tetragonal V5W2Cr [No. 139], (100) surface, d_slab = 4.2 Å by DFT-HSE06 (remark: doubtful: it includes the strain energy of another functional's geometry) -> surface energy per unit area 3.13 J m-2
trigonal Ba2SeH2 [No. 164], (10-11) surface, d_slab = 17.3 Å by HISS -> EA 0.66 eV
rhombohedral Ta2RhC [No. 166], neutral tantalum monovacancy (V_Ta), relative to the pure elements, supercell of 28 atoms by PET-OMAD-S (machine-learned potential) -> defect formation enthalpy ΔHf 4.11 eV
orthorhombic FrRb4H5 [No. 71], fluorine atom occupying a hydrogen lattice site (F_H) (site 1 of 3), 1/15 substitution by DD-RSH-CAM -> calculated largest energy gap near the Fermi level 5.536 eV, calculated energy separation between the highest filled and lowest empty states 5.536 eV